PBE predicts that the (100) surface of RuO2 (space group P42/mnm) (4.5 Å film) has an electronic DOS in a window of about ±0.2 eV centered on the Fermi energy of 0.962 states/eV per atom.